Calculated properties

bixbyite In2O3 (space group Ia-3), Se on O's site, net spin 1 μB at charge +1 and 0 μB at charge 0 by HSE06 hybrid DFT (remark: one charge is never the lowest (negative U); the host also self-traps holes; such barriers missed their lab check, and real ones can be far lower) → Marcus barrier height for hole trapping at the defect with charge 0 0.02 eV
β-Ga2O3 (space group C2/m), Mo on Ga's site, on the Ga site with 6 O neighbours at a mean 2.00 Å, net spin 2 μB at charge +1 and 3 μB at charge 0 by HISS (remark: the host also self-traps holes; such barriers missed their lab check, and real ones can be far lower) → Marcus barrier height for hole trapping at the defect with charge 0 1.45 eV
zinc-blende SiGe, P-vacancy pair (P_Si–V_Si), an ordered alloy, net spin 1 μB at charge 0 and 2 μB at charge -1 by HISS (remark: the spin is unsure; the same atoms are lower as another defect; such barriers missed their lab check, and real ones can be far lower) → Marcus barrier height for hole trapping at the defect with charge -1 0.41 eV
h-BN (space group P6₃/mmc), B-site vacancy, net spin 2 μB at charge -1 and 1 μB at charge -2 by r2SCAN meta-GGA (remark: other motions may carry the capture; one vibration describes it poorly; the carrier changes its orbital on the way; such barriers missed their lab check, and real ones can be far lower) → Marcus activation energy for electron capture by the defect in charge state -1 0.03 eV
cuprite Cu₂O, Zn on the Cu site, net spin 0 μB at charge +1 and 1 μB at charge 0 by DD-r2SCAN (remark: such barriers missed their lab check, and real ones can be far lower) → Marcus barrier height for hole trapping at the defect with charge 0 0.82 eV
4H-SiC, P-vacancy pair (P_C–V_C), on the hexagonal site of C and the quasi-cubic site of C, net spin 1 μB at charge +2 and 0 μB at charge +1, in a metastable form at charge +2 by DD-r2SCAN (remark: such barriers missed their lab check, and real ones can be far lower) → Marcus activation energy for electron capture by the defect in charge state +2 1.17 eV, classical barrier to hole trapping by the defect in charge state +1, from configuration-coordinate curves 0.15 eV, Marcus barrier height for hole trapping at the defect with charge +1 0.13 eV
diamond-cubic Ge (space group Fd-3m), Si–vacancy pair (Si_Ge–V_Ge), net spin 0 μB at charge 0 and 1 μB at charge -1, in a metastable form at charge -1 by HSE06 hybrid DFT (remark: the spin is unsure; the pair isn't bound at some charges; depends on the cell's size; such barriers missed their lab check, and real ones can be far lower) → Marcus activation energy for electron capture by the defect in charge state 0 1.56 eV, Marcus barrier height for hole trapping at the defect with charge -1 0.17 eV
A-type La₂O₃, C on the O site, net spin 1 μB at charge +1 and 2 μB at charge 0, in a metastable form at charge +1 by HSE06 hybrid DFT (remark: one charge is never the lowest (negative U); a lower electronic state was found; such barriers missed their lab check, and real ones can be far lower) → Marcus activation energy for electron capture by the defect in charge state +1 2.47 eV
zinc-blende GaAs (space group F-43m), O on As's site next to a vacancy of As, net spin 0 μB at charge +2 and 1 μB at charge +1, in a metastable form at charge +2 by DD-r2SCAN (remark: one charge is never the lowest (negative U); one vibration describes it poorly; such barriers missed their lab check, and real ones can be far lower) → Marcus activation energy for electron capture by the defect in charge state +2 0.12 eV, classical barrier to hole trapping by the defect in charge state +1, from configuration-coordinate curves 0.01 eV, Marcus barrier height for hole trapping at the defect with charge +1 0.00 eV
zinc-blende ZnSe (space group F-43m), Ti on Zn's site, net spin 0 μB at charge +2 and 1 μB at charge +1 by HSE06 hybrid DFT (remark: such barriers missed their lab check, and real ones can be far lower) → Marcus activation energy for electron capture by the defect in charge state +2 1.88 eV, classical barrier to hole trapping by the defect in charge state +1, from configuration-coordinate curves 0.01 eV, Marcus barrier height for hole trapping at the defect with charge +1 0.01 eV
rutile TiO₂, Os on the Ti site, net spin 1 μB at charge +3 and 2 μB at charge +2 by DD-r2SCAN (remark: depends on the cell's size; such barriers missed their lab check, and real ones can be far lower) → Marcus activation energy for electron capture by the defect in charge state +3 0.80 eV
HfO₂ (space group Pca2₁), interstitial O, net spin 1 μB at charge -1 and 0 μB at charge -2 by r2SCAN meta-GGA (remark: one charge is never the lowest (negative U); from an extrapolated curve; such barriers missed their lab check, and real ones can be far lower) → Marcus activation energy for electron capture by the defect in charge state -1 1.00 eV, classical barrier to hole trapping by the defect in charge state -2, from configuration-coordinate curves 0.00 eV, Marcus barrier height for hole trapping at the defect with charge -2 0.01 eV
α-quartz SiO2 (space group P3221), Sn on Si's site next to a vacancy of Si, net spin 0 μB at charge -2 and 1 μB at charge -3 by HISS (remark: the same atoms are lower as another defect; a lower electronic state was found; it has rearranged away from the named sites; one charge is never the lowest (negative U); an unsure charge correction; one vibration describes it poorly; the carrier changes its orbital on the way; from an extrapolated curve; such barriers missed their lab check, and real ones can be far lower) → Marcus activation energy for electron capture by the defect in charge state -2 0.88 eV
diamond cubic Si (space group Fd-3m), Pt on Si's site next to interstitial F, net spin 1 μB at charge 0 and 0 μB at charge -1, in a metastable form at charge 0 by r2SCAN meta-GGA (remark: such barriers missed their lab check, and real ones can be far lower) → Marcus activation energy for electron capture by the defect in charge state 0 0.25 eV, Marcus barrier height for hole trapping at the defect with charge -1 0.14 eV
wurtzite AlN (space group P63mc), Mo on Al's site, net spin 2 μB at charge +1 and 1 μB at charge 0 by HISS (remark: the spin is unsure; such barriers missed their lab check, and real ones can be far lower) → Marcus activation energy for electron capture by the defect in charge state +1 0.84 eV
tetragonal SrTiO₃, Ag on the Ti site, net spin 2 μB at charge -1 and 1 μB at charge -2 by r2SCAN meta-GGA (remark: the carrier changes its orbital on the way; depends on the cell's size; may include a distortion of the host itself; such barriers missed their lab check, and real ones can be far lower) → Marcus activation energy for electron capture by the defect in charge state -1 0.02 eV, classical barrier to hole trapping by the defect in charge state -2, from configuration-coordinate curves 0.04 eV, Marcus barrier height for hole trapping at the defect with charge -2 0.03 eV
β-Si3N4 (space group P63/m), vacancy of N next to interstitial H, on the N site with 3 Si neighbours at a mean 1.73 Å, net spin 0 μB at charge 0 and 1 μB at charge -1, in a metastable form at charge -1 by HSE06 hybrid DFT (remark: one charge is never the lowest (negative U); such barriers missed their lab check, and real ones can be far lower) → Marcus activation energy for electron capture by the defect in charge state 0 0.01 eV
zinc-blende ZnS (space group F-43m), Zn-site vacancy, net spin 1 μB at charge +1 and 0 μB at charge 0 by r2SCAN meta-GGA (remark: the spin is unsure; one charge would lose its carrier to a band; from an extrapolated curve; such barriers missed their lab check, and real ones can be far lower) → Marcus barrier height for hole trapping at the defect with charge 0 0.06 eV
HfZrO₄ (space group Pc), Au on the Hf site, net spin 1 μB at charge 0 and 0 μB at charge -1 by HISS (remark: such barriers missed their lab check, and real ones can be far lower) → Marcus activation energy for electron capture by the defect in charge state 0 2.21 eV
cubic Y2O3 (space group Ia-3), Zr on Y's site, on the Y site with 6 O neighbours at a mean 2.28 Å, net spin 1 μB at charge 0 and 0 μB at charge -1, in a metastable form at charge -1 by r2SCAN meta-GGA (remark: from an extrapolated curve; such barriers missed their lab check, and real ones can be far lower) → Marcus activation energy for electron capture by the defect in charge state 0 0.21 eV
monoclinic ZrO₂, Ir on the Zr site, net spin 1 μB at charge 0 and 0 μB at charge -1 by DD-r2SCAN (remark: the host also self-traps holes; such barriers missed their lab check, and real ones can be far lower) → Marcus barrier height for hole trapping at the defect with charge -1 1.36 eV
alpha-Al2O3 (space group R-3c), C on Al's site next to a vacancy of O, net spin 1 μB at charge 0 and 2 μB at charge -1 by HISS (remark: it has rearranged away from the named sites; one charge is never the lowest (negative U); the same atoms are lower as another defect; the carrier changes its orbital on the way; one vibration describes it poorly; such barriers missed their lab check, and real ones can be far lower) → Marcus activation energy for electron capture by the defect in charge state 0 0.13 eV
cassiterite (SnO₂), Fe on the Sn site, net spin 3 μB at charge +1 and 4 μB at charge 0 by HSE06 hybrid DFT (remark: a lower electronic state was found; such barriers missed their lab check, and real ones can be far lower) → Marcus activation energy for electron capture by the defect in charge state +1 0.62 eV, classical barrier to hole trapping by the defect in charge state 0, from configuration-coordinate curves 0.01 eV, Marcus barrier height for hole trapping at the defect with charge 0 0.02 eV
wurtzite ZnO (space group P6₃mc), Ni on the Zn site, net spin 3 μB at charge +1 and 2 μB at charge 0 by HISS (remark: such barriers missed their lab check, and real ones can be far lower) → Marcus activation energy for electron capture by the defect in charge state +1 0.39 eV, classical barrier to hole trapping by the defect in charge state 0, from configuration-coordinate curves 0.00 eV, Marcus barrier height for hole trapping at the defect with charge 0 0.00 eV